crystal	symmetry	case	functional	result
InAl5N6	P3m1	-	TPSSh	computed direct gap E$_{g}$,dir 2.144 eV
ordered Cd$_{0.25}$Zn$_{0.75}$S$_{0.625}$Se$_{0.375}$	P3m1, trigonal	-	PET-OMat-S (machine-learned potential)	mean atomic volume 22.9 A^3/atom
SrMg$_{2}$InSn intermetallic	I4mm, tetragonal	shear strain of +5.4% between the [110] and [001] directions	PBEsol	density of states within about 0.2 eV of the Fermi energy 0.274 states/eV per atom; strain energy 8.025 meV/atom; shear stress σ$_{s}$ 1.717 GPa
RbCs2P	Fm-3m	-	HSE06	E$_{f}$ -0.06 eV/atom